First-principles data

Task: estimate the rev-vdW-DF2//r²SCAN+rVV10 result for the reaction [C6H6N]* + SiH(NMe2)3 → NMe2* + [C6H6N]SiH(NMe2)2 (SiH(NMe2)3 = tris(dimethylamino)silane) at a full inhibitor layer of aniline (bound by aniline → C6H6N* + ½ H2; 5.4 per nm²) on bare Cu(111) surface (1.48 nm² supercell) (remark: not checked against measurements; a higher saddle may lie on the way; a surface atom is drawn up, over an unknown barrier; an inhibitor lifts off the surface, over an unknown barrier; from a constrained structure, not a true saddle).
Answer: E$_{TS}$ − E(separated reactants) 1.49 eV and activation barrier relative to the adsorbed state 1.86 eV

Task: estimate the rev-vdW-DF2//r²SCAN+rVV10 result for the reaction [C4H10Si]H* + Ru(EtCp)2 → [C4H10Si]Ru(EtCp)* + EtCpH (Ru(EtCp)2 = bis(ethylcyclopentadienyl)ruthenium) at a full inhibitor layer of butylsilane (bound by SiH3(nBu) → SiC4H11* + ½ H2; 5.6 per nm²), less one molecule per cell, on bare TiN(100) (1.78 nm² cell) (remark: not checked against measurements; from a constrained structure, not a true saddle; other bonds change too).
Answer: E$_{TS}$ − E(separated reactants) 5.28 eV and activation barrier relative to the adsorbed state 5.84 eV